Formula & Symmetry & Method & Result \\
\hline
Cs$_3$V$_2$Br$_9$ & P6$_3$/mmc, hexagonal & r2SCAN+U+rVV10 & root mean square atomic displacement (Cs, ∥ c, 298 K) 0.171 Å; root-mean-square displacement of cesium perpendicular to the c axis at 298 K 0.162 Å; root mean square atomic displacement (V, ∥ c, 298 K) 0.132 Å; root-mean-square displacement of vanadium perpendicular to the c axis at 298 K 0.131 Å; root mean square atomic displacement (Br, ∥ c, 298 K) 0.156 Å; root-mean-square displacement of bromine perpendicular to the c axis at 298 K 0.150 Å \\
Ba$_2$Ta$_6$O$_{15}$(SeO$_3$)$_2$ & C2/m, monoclinic & r2SCAN meta-GGA & rms displacement of Se along the a axis at 298 K 0.075 Å; u$_{rms}$(Se) along b at 298 K 0.075 Å; root mean square atomic displacement (Se, ∥ c, 298 K) 0.071 Å; rms displacement of O along the a axis at 298 K 0.102 Å; u$_{rms}$(O) along b at 298 K 0.103 Å; root mean square atomic displacement (O, ∥ c, 298 K) 0.101 Å \\
Y3MnAlS7 & P63 & r2SCAN meta-GGA & root mean square atomic displacement (S, ∥ c, 298 K) 0.087 Å; root-mean-square displacement of sulfur perpendicular to the c axis at 298 K 0.089 Å \\
β-YAl3 & R-3m & r2SCAN meta-GGA & root mean square atomic displacement (Y, ∥ c, 298 K) 0.073 Å; root-mean-square displacement of yttrium perpendicular to the c axis at 298 K 0.069 Å; root mean square atomic displacement (Al, ∥ c, 298 K) 0.080 Å; root-mean-square displacement of aluminum perpendicular to the c axis at 298 K 0.089 Å \\
Ba$_3$OSe$_2$ & C2/c, monoclinic & r2SCAN+rVV10 & rms displacement of Ba along the a axis at 298 K 0.150 Å; u$_{rms}$(Ba) along b at 298 K 0.122 Å; root mean square atomic displacement (Ba, ∥ c, 298 K) 0.121 Å; rms displacement of O along the a axis at 298 K 0.124 Å; u$_{rms}$(O) along b at 298 K 0.109 Å; root mean square atomic displacement (O, ∥ c, 298 K) 0.112 Å \\
NbSbO$_5$ & C2/c, monoclinic & r2SCAN meta-GGA & rms displacement of O along the a axis at 298 K 0.088 Å; u$_{rms}$(O) along b at 298 K 0.084 Å; root mean square atomic displacement (O, ∥ c, 298 K) 0.104 Å \\
Na3Mg2UTe6 & C2/m & r2SCAN+rVV10 & rms displacement of Na along the a axis at 298 K 0.162 Å; u$_{rms}$(Na) along b at 298 K 0.161 Å; root mean square atomic displacement (Na, ∥ c, 298 K) 0.150 Å; rms displacement of Mg along the a axis at 298 K 0.134 Å; u$_{rms}$(Mg) along b at 298 K 0.132 Å; root mean square atomic displacement (Mg, ∥ c, 298 K) 0.153 Å \\
distrontium silicate (Sr$_2$SiO$_4$) & Fddd, orthorhombic & r2SCAN meta-GGA & rms displacement of O along the a axis at 298 K 0.105 Å; u$_{rms}$(O) along b at 298 K 0.112 Å; root mean square atomic displacement (O, ∥ c, 298 K) 0.100 Å \\
CoGa(BO$_3$)$_2$ & R-3, rhombohedral & r2SCAN+U & root mean square atomic displacement (Co, ∥ c, 298 K) 0.050 Å; root-mean-square displacement of cobalt perpendicular to the c axis at 298 K 0.045 Å; root mean square atomic displacement (Ga, ∥ c, 298 K) 0.058 Å; root-mean-square displacement of gallium perpendicular to the c axis at 298 K 0.055 Å; root mean square atomic displacement (B, ∥ c, 298 K) 0.067 Å; root-mean-square displacement of boron perpendicular to the c axis at 298 K 0.055 Å \\
GdY3V4O16 & C222 & r2SCAN meta-GGA & rms displacement of V along the a axis at 298 K 0.060 Å; u$_{rms}$(V) along b at 298 K 0.070 Å; root mean square atomic displacement (V, ∥ c, 298 K) 0.070 Å; rms displacement of O along the a axis at 298 K 0.087 Å; u$_{rms}$(O) along b at 298 K 0.100 Å; root mean square atomic displacement (O, ∥ c, 298 K) 0.100 Å \\
Ge8Se7S & P-1 & r2SCAN+rVV10 & rms displacement of S along the a axis at 298 K 0.110 Å; u$_{rms}$(S) along b at 298 K 0.110 Å; root mean square atomic displacement (S, ∥ c, 298 K) 0.121 Å \\
LiMoO2(PO4) & P21/c & r2SCAN meta-GGA & rms displacement of P along the a axis at 298 K 0.063 Å; u$_{rms}$(P) along b at 298 K 0.080 Å; root mean square atomic displacement (P, ∥ c, 298 K) 0.073 Å; rms displacement of O along the a axis at 298 K 0.102 Å; u$_{rms}$(O) along b at 298 K 0.100 Å; root mean square atomic displacement (O, ∥ c, 298 K) 0.099 Å \\
triclinic CuWO4 & P-1 & r2SCAN meta-GGA & rms displacement of Cu along the a axis at 298 K 0.086 Å; u$_{rms}$(Cu) along b at 298 K 0.080 Å; root mean square atomic displacement (Cu, ∥ c, 298 K) 0.098 Å; rms displacement of W along the a axis at 298 K 0.066 Å; u$_{rms}$(W) along b at 298 K 0.064 Å; root mean square atomic displacement (W, ∥ c, 298 K) 0.069 Å \\
ZrCuGeAs & P4/nmm, tetragonal & r2SCAN meta-GGA & root mean square atomic displacement (Zr, ∥ c, 298 K) 0.064 Å; root-mean-square displacement of zirconium perpendicular to the c axis at 298 K 0.063 Å; root mean square atomic displacement (Cu, ∥ c, 298 K) 0.091 Å; root-mean-square displacement of copper perpendicular to the c axis at 298 K 0.094 Å; root mean square atomic displacement (Ge, ∥ c, 298 K) 0.070 Å; root-mean-square displacement of germanium perpendicular to the c axis at 298 K 0.069 Å \\
CoInF6 & P-1 & r2SCAN+U & rms displacement of F along the a axis at 298 K 0.130 Å; u$_{rms}$(F) along b at 298 K 0.128 Å; root mean square atomic displacement (F, ∥ c, 298 K) 0.126 Å \\
La$_3$AgGeS$_7$ & P6$_3$, hexagonal & r2SCAN meta-GGA & root mean square atomic displacement (S, ∥ c, 298 K) 0.094 Å; root-mean-square displacement of sulfur perpendicular to the c axis at 298 K 0.094 Å \\
Cu$_2$GaCrO$_4$ & P-3m1, trigonal & r2SCAN+U & root mean square atomic displacement (O, ∥ c, 298 K) 0.063 Å; root-mean-square displacement of oxygen perpendicular to the c axis at 298 K 0.071 Å \\
ErScS$_3$ & Pnma, orthorhombic & r2SCAN meta-GGA & rms displacement of S along the a axis at 298 K 0.086 Å; u$_{rms}$(S) along b at 298 K 0.107 Å; root mean square atomic displacement (S, ∥ c, 298 K) 0.095 Å \\
CuMn(PO$_4$)$_2$ & P2$_1$/m, monoclinic & r2SCAN+U & rms displacement of Cu along the a axis at 298 K 0.102 Å; u$_{rms}$(Cu) along b at 298 K 0.068 Å; root mean square atomic displacement (Cu, ∥ c, 298 K) 0.083 Å; rms displacement of Mn along the a axis at 298 K 0.116 Å; u$_{rms}$(Mn) along b at 298 K 0.074 Å; root mean square atomic displacement (Mn, ∥ c, 298 K) 0.083 Å \\
KScTeSe & R3m, rhombohedral & r2SCAN+rVV10 & root mean square atomic displacement (K, ∥ c, 298 K) 0.119 Å; root-mean-square displacement of potassium perpendicular to the c axis at 298 K 0.133 Å; root mean square atomic displacement (Sc, ∥ c, 298 K) 0.105 Å; root-mean-square displacement of scandium perpendicular to the c axis at 298 K 0.098 Å; root mean square atomic displacement (Te, ∥ c, 298 K) 0.095 Å; root-mean-square displacement of tellurium perpendicular to the c axis at 298 K 0.097 Å \\
SrCaCoF$_7$ & Pnma, orthorhombic & r2SCAN+U & rms displacement of Sr along the a axis at 298 K 0.119 Å; u$_{rms}$(Sr) along b at 298 K 0.086 Å; root mean square atomic displacement (Sr, ∥ c, 298 K) 0.093 Å; rms displacement of Ca along the a axis at 298 K 0.097 Å; u$_{rms}$(Ca) along b at 298 K 0.093 Å; root mean square atomic displacement (Ca, ∥ c, 298 K) 0.085 Å \\
SrNi(SeO$_4$)$_2$ & R-3, rhombohedral & r2SCAN+U & root mean square atomic displacement (Sr, ∥ c, 298 K) 0.136 Å; root-mean-square displacement of strontium perpendicular to the c axis at 298 K 0.117 Å; root mean square atomic displacement (Ni, ∥ c, 298 K) 0.089 Å; root-mean-square displacement of nickel perpendicular to the c axis at 298 K 0.078 Å; root mean square atomic displacement (Se, ∥ c, 298 K) 0.085 Å; root-mean-square displacement of selenium perpendicular to the c axis at 298 K 0.075 Å \\
trigonal V$_6$C$_5$ & - & r2SCAN meta-GGA & root mean square atomic displacement (V, ∥ c, 298 K) 0.050 Å; root-mean-square displacement of vanadium perpendicular to the c axis at 298 K 0.050 Å; root mean square atomic displacement (C, ∥ c, 298 K) 0.056 Å; root-mean-square displacement of carbon perpendicular to the c axis at 298 K 0.057 Å \\
ordered Ge$_{0.5}$Si$_{0.5}$ & C2/m, monoclinic & r2SCAN meta-GGA & rms displacement of Ge along the a axis at 298 K 0.083 Å; u$_{rms}$(Ge) along b at 298 K 0.083 Å; root mean square atomic displacement (Ge, ∥ c, 298 K) 0.081 Å; rms displacement of Si along the a axis at 298 K 0.084 Å; u$_{rms}$(Si) along b at 298 K 0.084 Å; root mean square atomic displacement (Si, ∥ c, 298 K) 0.079 Å \\
cesium europium tribromide (CsEuBr$_3$) & Pnma, orthorhombic & r2SCAN+rVV10 & rms displacement of Cs along the a axis at 298 K 0.222 Å; u$_{rms}$(Cs) along b at 298 K 0.196 Å; root mean square atomic displacement (Cs, ∥ c, 298 K) 0.244 Å; rms displacement of Eu along the a axis at 298 K 0.137 Å; u$_{rms}$(Eu) along b at 298 K 0.140 Å; root mean square atomic displacement (Eu, ∥ c, 298 K) 0.149 Å \\
ferric selenate (Fe$_2$(SeO$_4$)$_3$) & R-3, rhombohedral & r2SCAN+U & root mean square atomic displacement (Fe, ∥ c, 298 K) 0.085 Å; root-mean-square displacement of iron perpendicular to the c axis at 298 K 0.083 Å; root mean square atomic displacement (Se, ∥ c, 298 K) 0.087 Å; root-mean-square displacement of selenium perpendicular to the c axis at 298 K 0.080 Å; root mean square atomic displacement (O, ∥ c, 298 K) 0.128 Å; root-mean-square displacement of oxygen perpendicular to the c axis at 298 K 0.118 Å \\
BaHBr & P4/nmm & r2SCAN+rVV10 & root mean square atomic displacement (Ba, ∥ c, 298 K) 0.118 Å; root-mean-square displacement of barium perpendicular to the c axis at 298 K 0.099 Å; root mean square atomic displacement (H, ∥ c, 298 K) 0.168 Å; root-mean-square displacement of hydrogen perpendicular to the c axis at 298 K 0.168 Å; root mean square atomic displacement (Br, ∥ c, 298 K) 0.129 Å; root-mean-square displacement of bromine perpendicular to the c axis at 298 K 0.120 Å \\
Lu2Si2O7 & C2/m & r2SCAN meta-GGA & rms displacement of O along the a axis at 298 K 0.080 Å; u$_{rms}$(O) along b at 298 K 0.094 Å; root mean square atomic displacement (O, ∥ c, 298 K) 0.086 Å \\
Ga$_4$GeSb$_2$Te & I-42m, tetragonal & r2SCAN+rVV10 & root mean square atomic displacement (Te, ∥ c, 298 K) 0.097 Å; root-mean-square displacement of tellurium perpendicular to the c axis at 298 K 0.097 Å \\
AgCuIn$_2$Te$_4$ & I-42m, tetragonal & r2SCAN+rVV10 & root mean square atomic displacement (Te, ∥ c, 298 K) 0.119 Å; root-mean-square displacement of tellurium perpendicular to the c axis at 298 K 0.124 Å \\
ZnMnTi(PO4)3 & Cc & r2SCAN+U & rms displacement of Zn along the a axis at 298 K 0.083 Å; u$_{rms}$(Zn) along b at 298 K 0.135 Å; root mean square atomic displacement (Zn, ∥ c, 298 K) 0.126 Å; rms displacement of Mn along the a axis at 298 K 0.071 Å; u$_{rms}$(Mn) along b at 298 K 0.072 Å; root mean square atomic displacement (Mn, ∥ c, 298 K) 0.075 Å \\
Ba$_2$(C$_3$O$_3$N$_3$)(OCN) & P-1, triclinic & r2SCAN meta-GGA & rms displacement of Ba along the a axis at 298 K 0.103 Å; u$_{rms}$(Ba) along b at 298 K 0.097 Å; root mean square atomic displacement (Ba, ∥ c, 298 K) 0.122 Å; rms displacement of C along the a axis at 298 K 0.098 Å; u$_{rms}$(C) along b at 298 K 0.097 Å; root mean square atomic displacement (C, ∥ c, 298 K) 0.118 Å \\